First-principles data

| formula | symmetry | method | result |
|---|---|---|---|
| orthorhombic Hf₂Ti₂Mn₃Ir | Pmmm, #47 | SevenNet-0 (machine-learned potential) | G_VRH 48.32 GPa; Young's modulus E in the Hill approximation 133.4 GPa; maximum zone-centre phonon frequency ω_max of the modelled cell 276.4 cm-1; ΔE_mix vs. Pmmm Hf₄Mn₃Ir and Pmmm Ti₄Mn₃Ir 21.36 meV/atom; Voigt-Reuss-Hill Poisson ratio ν_VRH 0.381; polycrystalline longitudinal sound velocity 4.740 km s⁻¹ |
| monoclinic Co₂Ag₂Cu | C2/m, #12 | PET-OMat-S (machine-learned potential) | G_VRH 34.57 GPa; Young's modulus E in the Hill approximation 94.40 GPa; Voigt-Reuss-Hill Poisson ratio ν_VRH 0.365; polycrystalline longitudinal sound velocity 4.157 km s⁻¹; polycrystalline transverse sound velocity 1.914 km s⁻¹; Debye characteristic temperature from elastic data 266.5 K |
| Sr3NbAl2O9 | P-3m1 | MACE-MPA-0 (machine-learned potential) | G_VRH 85.15 GPa; Young's modulus E in the Hill approximation 216.1 GPa; stiffness matrix element C11 273.2 GPa; stiffness matrix element C12 97.22 GPa; stiffness matrix element C13 97.74 GPa; stiffness matrix element C33 269.7 GPa |
| hexagonal Ba₂Cu₆P₃ | P-62m, #189 | SevenNet-0 (machine-learned potential) | G_VRH 15.47 GPa; Young's modulus E in the Hill approximation 41.05 GPa; stiffness matrix element C11 50.79 GPa; stiffness matrix element C12 34.58 GPa; stiffness matrix element C13 20.67 GPa; stiffness matrix element C33 111.0 GPa |
| Nb5Mo4Ru | P4/mmm | SevenNet-l3i5 (machine-learned potential) | G_VRH 40.55 GPa; Young's modulus E in the Hill approximation 114.8 GPa; stiffness matrix element C11 281.1 GPa; stiffness matrix element C12 208.9 GPa; stiffness matrix element C13 200.4 GPa; stiffness matrix element C33 272.9 GPa |
| tetragonal Rh₂In₂Sn | P4/mbm, #127 | MACE-MPA-0 (machine-learned potential) | G_VRH 15.17 GPa; Young's modulus E in the Hill approximation 43.43 GPa; stiffness matrix element C11 107.8 GPa; stiffness matrix element C12 103.7 GPa; stiffness matrix element C13 103.8 GPa; stiffness matrix element C33 120.1 GPa |
| TiZrCoSi2 | F222 | SevenNet-l3i5 (machine-learned potential) | G_VRH 50.39 GPa; Young's modulus E in the Hill approximation 135.7 GPa; Voigt-Reuss-Hill Poisson ratio ν_VRH 0.346; polycrystalline longitudinal sound velocity 6.231 km s⁻¹; polycrystalline transverse sound velocity 3.022 km s⁻¹; Debye characteristic temperature from elastic data 407.3 K |
| tetragonal Sc₂HfRu₃ | P4/mmm, #123 | MACE-MPA-0 (machine-learned potential) | G_VRH 73.00 GPa; Young's modulus E in the Hill approximation 189.2 GPa; stiffness matrix element C11 329.6 GPa; stiffness matrix element C12 75.58 GPa; stiffness matrix element C13 68.10 GPa; stiffness matrix element C33 306.3 GPa |
| tetragonal KRb₃Li₄Te₄ | I4mm, #107 | PBEsol | G_VRH 11.46 GPa; Young's modulus E in the Hill approximation 28.83 GPa; maximum zone-centre phonon frequency ω_max of the modelled cell 323.4 cm-1; ΔE_mix vs. P4/nmm RbLiTe and P4/nmm KLiTe 1.772 meV/atom; Voigt-Reuss-Hill Poisson ratio ν_VRH 0.258; polycrystalline longitudinal sound velocity 3.061 km s⁻¹ |
| orthorhombic La₄CoBi₂ | Cmmm, #65 | SevenNet-0 (machine-learned potential) | G_VRH 9.14 GPa; Young's modulus E in the Hill approximation 25.71 GPa; Voigt-Reuss-Hill Poisson ratio ν_VRH 0.406; polycrystalline longitudinal sound velocity 2.700 km s⁻¹; polycrystalline transverse sound velocity 1.073 km s⁻¹; Debye characteristic temperature from elastic data 115.4 K |
| Ba3CaAu2O4Cl2 | Pm | r2SCAN | G_VRH 15.14 GPa; Young's modulus E in the Hill approximation 41.07 GPa; ΔE_mix vs. R-3m Ba₂AuO₂Cl and R-3m Ca₂AuO₂Cl 28.20 meV/atom; Voigt-Reuss-Hill Poisson ratio ν_VRH 0.356; polycrystalline longitudinal sound velocity 3.475 km s⁻¹; polycrystalline transverse sound velocity 1.641 km s⁻¹ |
| monoclinic NaCu₃Hg₂Ge₂S₈ | C2, #5 | PET-MAD-S 1.6 (machine-learned potential) | G_VRH 21.87 GPa; Young's modulus E in the Hill approximation 58.66 GPa; maximum zone-centre phonon frequency ω_max of the modelled cell 377.2 cm-1; ΔE_mix vs. I-42m Na₂HgGeS₄ and I-42m Cu₂HgGeS₄ 19.88 meV/atom; Voigt-Reuss-Hill Poisson ratio ν_VRH 0.341; polycrystalline longitudinal sound velocity 4.250 km s⁻¹ |
| Bi2STeI2 | Pm | PET-OMat-S+D3(BJ) (machine-learned potential) | G_VRH 8.39 GPa; Young's modulus E in the Hill approximation 21.70 GPa; Voigt-Reuss-Hill Poisson ratio ν_VRH 0.294 |
| tetragonal CaZn₃Ga | I4mm, #107 | MACE-MPA-0 (machine-learned potential) | G_VRH 21.65 GPa; Young's modulus E in the Hill approximation 56.49 GPa; stiffness matrix element C11 70.72 GPa; stiffness matrix element C12 28.11 GPa; stiffness matrix element C13 41.09 GPa; stiffness matrix element C33 74.63 GPa |
| monoclinic PtPdNi₂Ge₄ | Pm, #6 | MACE-MPA-0 (machine-learned potential) | G_VRH 45.67 GPa; Young's modulus E in the Hill approximation 121.8 GPa; Voigt-Reuss-Hill Poisson ratio ν_VRH 0.334; polycrystalline longitudinal sound velocity 4.355 km s⁻¹; polycrystalline transverse sound velocity 2.176 km s⁻¹; Debye characteristic temperature from elastic data 293.0 K |
| Ta4TiWMo10 | Cmmm | PET-OMat-S (machine-learned potential) | G_VRH 77.92 GPa; Young's modulus E in the Hill approximation 210.0 GPa; maximum zone-centre phonon frequency ω_max of the modelled cell 273.4 cm-1; ΔE_mix vs. I4/mmm Ta₂TiMo₅ and I4/mmm Ta₂WMo₅ -4.685 meV/atom; Voigt-Reuss-Hill Poisson ratio ν_VRH 0.347; polycrystalline longitudinal sound velocity 5.230 km s⁻¹ |
| orthorhombic MgHf₃Ti₂Ni₆ | Immm, #71 | MACE-MPA-0 (machine-learned potential) | G_VRH 37.83 GPa; Young's modulus E in the Hill approximation 103.0 GPa; maximum zone-centre phonon frequency ω_max of the modelled cell 273.5 cm-1; ΔE_mix vs. Immm MgTi₅Ni₆ and Immm MgHf₅Ni₆ -0.449 meV/atom; Voigt-Reuss-Hill Poisson ratio ν_VRH 0.362; polycrystalline longitudinal sound velocity 4.355 km s⁻¹ |
| Cs2NaLiTeSe | I212121 | r2SCAN | G_VRH 8.50 GPa; Young's modulus E in the Hill approximation 21.99 GPa; maximum zone-centre phonon frequency ω_max of the modelled cell 272.5 cm-1; ΔE_mix vs. P-4m2 Cs₂NaLiTe₂ and P-4m2 Cs₂NaLiSe₂ 11.37 meV/atom; Voigt-Reuss-Hill Poisson ratio ν_VRH 0.293; polycrystalline longitudinal sound velocity 2.711 km s⁻¹ |
| tetragonal LaSc₅Zn₄ | P4/mmm, #123 | MACE-MPA-0 (machine-learned potential) | G_VRH 32.72 GPa; Young's modulus E in the Hill approximation 79.59 GPa; stiffness matrix element C11 75.83 GPa; stiffness matrix element C12 35.55 GPa; stiffness matrix element C13 33.65 GPa; stiffness matrix element C33 64.84 GPa |
| tetragonal Ti₄PtZn | P4/mmm, #123 | SevenNet-l3i5 (machine-learned potential) | G_VRH 36.17 GPa; Young's modulus E in the Hill approximation 99.57 GPa; stiffness matrix element C11 165.7 GPa; stiffness matrix element C12 139.1 GPa; stiffness matrix element C13 117.7 GPa; stiffness matrix element C33 143.4 GPa |
| hexagonal MgTi₄InN₂ | P-6m2, #187 | SevenNet-0 (machine-learned potential) | G_VRH 45.60 GPa; Young's modulus E in the Hill approximation 119.2 GPa; stiffness matrix element C11 169.8 GPa; stiffness matrix element C12 75.92 GPa; stiffness matrix element C13 64.25 GPa; stiffness matrix element C33 180.1 GPa |
| tetragonal VRhNiZn | P4mm, #99 | PET-OMat-S (machine-learned potential) | G_VRH 56.01 GPa; Young's modulus E in the Hill approximation 151.4 GPa; stiffness matrix element C11 237.0 GPa; stiffness matrix element C12 110.7 GPa; stiffness matrix element C13 158.7 GPa; stiffness matrix element C33 195.1 GPa |
| orthorhombic Mn₅Fe | Cmmm, #65 | MEAM (force field) | G_VRH 41.48 GPa; Young's modulus E in the Hill approximation 113.3 GPa; Voigt-Reuss-Hill Poisson ratio ν_VRH 0.366; polycrystalline longitudinal sound velocity 5.151 km s⁻¹; polycrystalline transverse sound velocity 2.368 km s⁻¹; Debye characteristic temperature from elastic data 343.5 K |
| triclinic Ni₃Cu₂Al₃ | P-1, #2 | PET-OMat-S (machine-learned potential) | G_VRH 55.19 GPa; Young's modulus E in the Hill approximation 147.3 GPa; Voigt-Reuss-Hill Poisson ratio ν_VRH 0.335; polycrystalline longitudinal sound velocity 5.814 km s⁻¹; polycrystalline transverse sound velocity 2.897 km s⁻¹; Debye characteristic temperature from elastic data 421.2 K |